compound, space group, system, theory, remark, result
Pb4SSe2Te, R3m, -, MS1, doubtful, direction-averaged hole mass mh (harmonic mean) 0.122 mₑ
AgH4MoNSe4, I-4, lattice parameters set to AgH4MoNS4 values, PET-OMAD-S+D3(BJ) (machine-learned potential), -, wavenumber of the lowest-lying optical phonon at the Brillouin zone centre (negative if imaginary) -187.0 cm^-1
SrMg3, Fm-3m, -, optB88-vdW, -, E_f -0.04 eV/atom
SnSi7, Cm, +1.6% biaxial strain parallel to (001), PET-OMat-S (machine-learned potential), -, wavenumber of the lowest-lying optical phonon at the Brillouin zone centre (negative if imaginary) 75.25 cm^-1
Al2GaN2P, P3m1, under uniaxial strain of -2.25% in the [11-20] direction, DFT (LDA), -, density of states within about 0.2 eV of the Fermi energy 0.096 states/eV per atom; strain energy per atom 3.996 meV atom⁻¹; stress along the uniaxial loading direction (positive for tension) -4.037 GPa
SnRhZrLi, F-43m, -, HSE12s, -, computed minimum vertical band gap 2.216 eV
Cu2CoSrO4, P4/mmm, -, DFT-r2SCAN, doubtful: the cell isn't fully relaxed, magnetic moment per atom 0.31 Bohr magnetons per atom
AlAg4, C2/m, -, SCAN, -, density of states within about 0.2 eV of the Fermi energy 0.272 states/eV per atom